## Cs2K2Zn4Sb3P (space group Cm), +2.4% uniaxial strain along [001], other dimensions held
DFT-PBEsol results
E$_{strained}$ − E$_{unstrained}$: 4.126 meV atom⁻¹
σ$_{uniaxial}$ (tensile > 0): 1.780 GPa

## In$_2$O$_3$ (space group Cmc2$_1$, no. 36), +1.5% biaxial strain in the (001) plane
DFT-PBEsol results
E$_{strained}$ − E$_{unstrained}$: 2.716 meV atom⁻¹
average in-plane stress (σ$_{xx}$ + σ$_{yy}$)/2 (tensile > 0): 1.491 GPa